Compound	Symmetry	Case	Method	ion-clamped dielectric constant passed to AMSET
CuGaCl4	P-42c	temperature: 300, bands: hse06, carriers: electrons, doping: 19	perturbation theory (r2SCAN+U)	3.1
PbPtSe3	#62	temperature: 600, bands: hse06, carriers: electrons, doping: 19	perturbation theory (r2SCAN)	18.9
NaSn3P3	#26	temperature: 300, bands: hse06, carriers: holes, doping: 19	perturbation theory (r2SCAN)	9.2
TlInSe2	#166	-	perturbation theory (r2SCAN)	11.0
GaSbTe	#62	temperature: 900, bands: hse06, carriers: holes, doping: 19	perturbation theory (r2SCAN)	9.3
Ag2ZnSiTe4	#82	temperature: 300, bands: hse06, carriers: electrons, doping: 19	perturbation theory (r2SCAN)	9.3
BiRh3S6	#163	temperature: 900, bands: hse06, carriers: holes, doping: 19	perturbation theory (r2SCAN)	16.8
Ba2Cu2O5	#33	-	perturbation theory (r2SCAN+U)	5.1